First-principles data

Q: What does DFT (r2SCAN) give for LiLa2Ge4Si2 in Cmmm, orthorhombic?
A: The optical absorption per unit volume of a small spherical particle in water between 400 and 700 nm is 16 μm²/μm³ and the optical absorption per unit volume of a small spherical particle in water between 700 and 1350 nm is 3.6 μm²/μm³.